Calculated properties

* Ir atom inserted into amorphous Sc₂O₃, charge +1, Fermi level at the gap centre, ⟨lowest-energy site⟩ averaged over the simulation cells: r2SCAN+rVV10 on r2SCAN geometries (remark: not checked against measurements; a learned potential made the glass) solution energy referenced to bulk Ir 2.68 eV, dissolution energy with respect to a free Ir atom -4.89 eV
* Y atom inserted into amorphous Ru₇₀Ta₃₀, optimized from starting points in the largest free-volume pockets, avg. over sites: DFT (r2SCAN) (remark: not checked against measurements; a learned potential made the glass) solution energy referenced to bulk Y 0.89 eV, solution energy at the transition state of the lowest-barrier hop (bulk Y reference) 2.81 eV
* hexagonal WC in P6̄m2, hexagonal, palladium incorporated on the tungsten sublattice (Pd_W): DFT (r2SCAN) (remark: not checked against measurements) defect formation energy of dissolved Pd, chemical potentials fixed by bulk Pd and bulk W 3.73 eV
* a-Y₂O₃, one triplet O2 molecule, lowest-energy site in one cell, centered 1.37 Å from the nearest atom of the pristine glass, shortest O–O contact 2.54 Å: r2SCAN+rVV10 (remark: not checked against measurements; a learned potential made the glass; bonds of the glass change; the search can miss sites where the gas takes an electron or reacts; counted from a lower form of the glass; the gas is partly an ion, which semilocal DFT favours; some of the gas's spin passes to the glass) incorporation energy relative to the isolated gas species (negative if bound) 0.08 eV, zero-point energy correction to the solution energy 0.04 eV
* interstitial Ni in 42% H a-SiC:H, charge state 0, averaged over the lowest-energy site in each cell: r2SCAN+rVV10 on r2SCAN geometries (remark: not checked against measurements; the glass is a bond-switching model) solution energy referenced to bulk Ni 0.87 eV, dissolution energy with respect to a free Ni atom -3.98 eV
* hexagonal ZrB₂ in P6/mmm, hexagonal, cadmium interstitial defect (Cdᵢ): PBEsol on r2SCAN geometries (remark: not checked against measurements; may not be converged with the cell's size; it pushes an atom of B off its site) solution energy of Cd relative to bulk Cd 10.80 eV
* isolated Sb atom dissolved in sp²-bonded a-BN, charge +2, Fermi level at the gap centre, ⟨lowest-energy site⟩ averaged over the simulation cells: r2SCAN+rVV10 on r2SCAN geometries (remark: not checked against measurements; the glass is a bond-switching model; the glass settled further in some cells) solution energy referenced to bulk Sb 2.52 eV, dissolution energy with respect to a free Sb atom -0.27 eV
* amorphous TiSi2O6, one Ar atom, at one cell's lowest site, centred 3.26 Å from the nearest atom of the undisturbed glass, closest contact Ar to O 3.33 Å: r2SCAN on r2SCAN+rVV10 geometries (remark: not checked against measurements; a learned potential made the glass; bonds of the glass change) incorporation energy relative to the isolated gas species (negative if bound) -0.05 eV
* RhSi in Pnma, Ni on Rh's site: PBEsol on r2SCAN geometries (remark: not checked against measurements) defect formation energy of dissolved Ni, chemical potentials fixed by bulk Ni and bulk Rh 0.72 eV
* hexagonal TaN in P6̄m2, hexagonal, chromium incorporated on the tantalum sublattice (Cr_Ta), chemical-potential range limited by precipitation of the pure elements or by vacancies forming spontaneously, without other compounds as competing phases: PBEsol on r2SCAN geometries (remark: not checked against measurements) heat of solution of bulk chromium at the Ta-rich limit 2.05 eV, heat of solution of bulk chromium at the N-rich limit -0.62 eV
* Co atom inserted into amorphous MgSiO₃, charge +1, Fermi level at the gap centre, ⟨lowest-energy site⟩ averaged over the simulation cells: HSE06 on r2SCAN geometries (remark: not checked against measurements; a learned potential made the glass; the glass settled further in some cells) dissolution energy with respect to a free Co atom -2.85 eV
* hexagonal AlTi₂C in P6₃/mmc, hexagonal, argon interstitial defect (Arᵢ), favoured position for Ar, neighbours 2 Ti and 3 Al, strong Al relaxation off the ideal lattice, isolated Ar atom as reference: r2SCAN+rVV10 on rescaled r2SCAN geometries (remark: not checked against measurements) solution energy E_sol excluding zero-point energy 5.66 eV, energy of dissolution (r2SCAN ZPVE included) 5.71 eV
* cubic Mo₃Si in Pm3̄n, cubic, beryllium incorporated on the silicon sublattice (Be_Si), chemical-potential range limited by precipitation of the pure elements or by vacancies forming spontaneously, without other compounds as competing phases: PBEsol on r2SCAN geometries (remark: not checked against measurements) heat of solution of bulk beryllium at the Mo-rich limit -0.41 eV, heat of solution of bulk beryllium at the Si-rich limit 1.08 eV
* cubic RuSi in Pm3̄m, cubic, tantalum incorporated on the silicon sublattice (Ta_Si): PBEsol on r2SCAN geometries (remark: not checked against measurements; may not be converged with the cell's size) defect formation energy of dissolved Ta, chemical potentials fixed by bulk Ta and bulk Si 1.12 eV
* In atom inserted into amorphous Ti₄₇N₃₃O₂₀, optimized from starting points in the largest free-volume pockets, avg. over sites: DFT (r2SCAN) (remark: not checked against measurements; a learned potential made the glass; the glass settled further at some sites) solution energy referenced to bulk In 1.52 eV
* hexagonal Zr in P6₃/mmc, hexagonal, substitutional magnesium atom (Mg_Zr): DFT (r2SCAN) (remark: not checked against measurements) solution energy of Mg relative to bulk Mg 0.12 eV
* orthorhombic IrSi in Pnma, orthorhombic, fluorine interstitial defect (Fᵢ), most stable site: F substituting for Si with the Si atom pushed out, F with 1 Si and 1 Ir neighbours, Si atoms relaxed off their lattice sites, HF as F source, H₂ released: DFT (r2SCAN) (remark: not checked against measurements) solution energy E_sol excluding zero-point energy 3.28 eV, dissolution energy including zero-point vibrational energy 3.23 eV
* Ni atom inserted into amorphous La₂O₃, charge state 0, averaged over the lowest-energy site in each cell: DD-PBE0 on r2SCAN geometries (remark: not checked against measurements; a learned potential made the glass; charge or spin leaves the guest in some cells; the glass settled further in some cells) dissolution energy with respect to a free Ni atom -2.67 eV
* Al in Fm-3m, W on Al's site: optB86b-vdW on r2SCAN geometries (remark: not checked against measurements) solution energy of W relative to bulk W -0.14 eV
* Os in P63/mmc, Ca on Os's site: optB86b-vdW on r2SCAN geometries (remark: not checked against measurements) solution energy of Ca relative to bulk Ca 2.98 eV
* cubic NiSi₂ in Fm3̄m, cubic, chromium incorporated on the nickel sublattice (Cr_Ni): DFT (r2SCAN) (remark: not checked against measurements) defect formation energy of dissolved Cr, chemical potentials fixed by bulk Cr and bulk Ni 0.69 eV
* orthorhombic MoN in Pnma, orthorhombic, beryllium incorporated on the nitrogen sublattice (Be_N), chemical-potential range limited by precipitation of the pure elements or by vacancies forming spontaneously, without other compounds as competing phases: PBEsol on r2SCAN geometries (remark: not checked against measurements; the perfect host can distort, which makes this less sure) heat of solution of bulk beryllium at the Mo-rich limit 1.72 eV, heat of solution of bulk beryllium at the N-rich limit 2.79 eV
* TaSi2 in P6222, In on Ta's site, rich limits set by the pure elements or spontaneous vacancies, ignoring other compounds: optB86b-vdW on r2SCAN geometries (remark: not checked against measurements) heat of solution of bulk indium at the Ta-rich limit 4.76 eV, heat of solution of bulk indium at the Si-rich limit 3.40 eV
* Ti in P63/mmc, interstitial P, most stable site, P next to 6 Ti, P taken from P2 gas: RPBE on rescaled r2SCAN geometries (remark: not checked against measurements) solution energy E_sol excluding zero-point energy -1.63 eV, energy of dissolution (r2SCAN ZPVE included) -1.58 eV